{"formula": "Si(100)-(2×1) with Cl-saturated dimers (1 Cl on each dimer Si)", "case": "recoil ejection of Si from the surface, single MD trajectory, 13.44 eV outward normal recoil of Si (4 Si-Si surface bonds, depth 3.15 Å below the top atom), cell area 1.18 nm², 0 K", "xc": "r2SCAN molecular dynamics", "rise of the Si (at 5.71 fs) [Å]": 0.54, "rise of the Si (at 12.03 fs) [Å]": 1.07, "rise of the Si (at 17.96 fs) [Å]": 1.51, "rise of the Si (at 25.81 fs) [Å]": 2.03, "rise of the Si (at 34.89 fs) [Å]": 2.54, "rise of the Si (at 45.49 fs) [Å]": 3.01}